Calculated properties

- LiMgVO4 in Cmcm, no. 63: G0W0 with the Bethe-Salpeter equation (from r2SCAN) energy of the lowest direct exciton by G0W0 and the Bethe-Salpeter equation 4.11 eV, computed binding energy of the exciton that the optical gap counts 2.07 eV
- triberyllium diphosphide in P-421m, no. 113: SCAN net moment 0.0 μB/atom
- In2WO7 in P-1: r2SCAN+rVV10 density 7.00 g/cm³, energy above competing phases 32 meV/atom, cohesive energy 5.24 eV/atom
- CaCuMgVSe4 in P4/nmm, no. 129: r2SCAN net moment 0.0 μB/atom
- Cu2HfO3 in P-1, no. 2: r2SCAN energy of formation -2.1 eV/atom
- CoAuO2 in Cmmm: r2SCAN volume 14 Å³/atom
- NbTe2 in P63/mmc: r2SCAN+rVV10 (remark: the magnetic order is undecided) largest atomic moment 0.62 μB, magnetisation 0.12 T, size of the spin polarisation at Fermi level 32 %, lead of parallel spins over the best other order 1 meV per magnetic atom
- CeRuB4 in P4/mmm, no. 123: r2SCAN volume 11 Å³/atom
- Pb3InSe3Br in Pm-3m, (111) surface: r2SCAN+rVV10 surface energy 0.3 J/m2
- CoPt2Te4 in P-3m1, no. 164: r2SCAN+rVV10 density 9.47 g/cm³, energy above competing phases 137 meV/atom, cohesive energy 4.12 eV/atom, states at Fermi level 0.56 per eV per atom
- NaBa2Fe3O7 in P-421m: r2SCAN+U computed least direct gap 2.85 eV
- NiAuSn2Bi4 in P21/m, no. 11: r2SCAN+rVV10 density 10.38 g/cm³, energy above competing phases 57 meV/atom, cohesive energy 3.28 eV/atom, states at Fermi level 0.44 per eV per atom
- V6Sn2C in P-3m1, no. 164: PBEsol computed band gap 0.0 eV
- Mn3Co2Si in Fd-3m: r2SCAN density 6.97 g/cm³, energy above competing phases 63 meV/atom, cohesive energy 4.26 eV/atom, states at Fermi level 0.41 per eV per atom
- MgV2TcO6 in R3, no. 146: r2SCAN density 5.20 g/cm³, cohesive energy 5.85 eV/atom, states at Fermi level 0.15 per eV per atom
- LiPN2 in Pna21: AFQMC on cohesion (with the RPA's size correction) cohesive energy by AFQMC 4.66 eV per atom, share of the cohesive energy that comes from correlation 45 %